## NiCuIn (F-43m), in the NiAuIn lattice
DFT-r2SCAN results
⟨dNN⟩: 2.601 angstrom
average Cu-site bond length (4 nearest neighbors): 2.601 angstrom